We ran SevenNet-0 (machine-learned potential) on AlSrGeH (P3m1, #156) (+2% biaxial strain in the (10-10) plane) and found that its energy relative to the unstrained structure is 2.866 meV atom⁻¹ and its average in-plane normal stress (+ tensile, − compressive) is 1.127 GPa. We ran v2-sregTM on TiSnS2Se2 (P-3m1) (remark: doubtful: the gap is so narrow that the bands may be inverted) and found that its orientationally averaged effective hole mass (harmonic average) is 0.198 m0. We ran PET-OMat-S (machine-learned potential) on InV2Hf (P4/mmm, #123) (remark: not the ground state) and found that its Voigt–Reuss–Hill shear modulus is 44.30 GPa, its VRH-averaged elastic modulus E is 116.9 GPa, its single-crystal elastic constant C11 is 153.6 GPa, its single-crystal elastic constant C12 is 81.81 GPa, its single-crystal elastic constant C13 is 96.09 GPa and its single-crystal elastic constant C33 is 119.9 GPa. When Bi4Au4Ba (I4/m, #87) is calculated with PBEsol, the lowest Γ-point phonon frequency excluding acoustic modes (imaginary reported as negative) is 29.01 cm⁻¹. When BaSrSTe (R3m) is calculated with HSE06, the θD from the mean sound velocity is 227.6 K. We ran PBEsol on HfMoNb (P4/nmm) and found that its single-crystal elastic constant C33 is 231.3 GPa, its single-crystal elastic constant C44 is 13.34 GPa, its Poisson's ratio (Hill) is 0.410, its longitudinal wave speed cL in a polycrystal is 4.219 km s⁻¹, its vt (polycrystal) is 1.645 km s⁻¹ and its θD from the mean sound velocity is 212.3 K. We ran PBEsol on ordered Al0.5Ga0.5N (R-3m, #166) and found that its V/N is 8.9 A^3/atom. We ran HSE12s on Mn3Se4 (Fd-3m, #227) and found that its theoretical bandgap energy is 0.00 eV.